Calculated properties

We ran PBEsol+U on a 2D form of VS$_{2}$ (+2% biaxial strain in its plane) and found that its VBM depth below vacuum is 6.38 eV. When LaLuO$_{3}$ (P3m1) (+1.5% uniaxial strain along [11-20]) is calculated with DFT (PBEsol), the lattice constant a is 3.707 Å, the lattice constant c is 5.855 Å, the D$_{calc}$ is 8.506 g cm⁻³, the ⟨d$_{NN}$⟩ is 2.250 Å, the minimum first-shell coordination distance d$_{min}$ of La is 2.319 Å and the longest La bond length in the first coordination shell is 2.621 Å. When WMo3Se2Te6 (P3m1) (+3% uniaxial strain along [1-100]) is calculated with DFT-LDA, the calculated E$_{gap}$ is 0.43 eV. We ran DFT-LDA on VReS3Se (P3m1) and found that its near-Fermi-level density of states (DOS, window half-width ≈ 0.4 eV) is 0.730 states/eV per atom and its maximum spin magnetic moment on a single atom is 0.001 μB.